Computed values

A nearest-neighbor La_Zr–Ta_Zr pair in monoclinic ZrO2 (P2_1/c) (charge +1, spin 1/2, about C1 symmetry, nucleus: Zr with 7 O at 2.01 to 2.71 Å, 2.71 Å from the atom with the most spin) was studied in PBEsol on HSE06 geometries (remark: not checked against measurements; a lower, rearranged state exists; the sign means little, as η is near 1), where its quadrupole coupling eQVzz/h of ⁹¹Zr equals -25.4 MHz.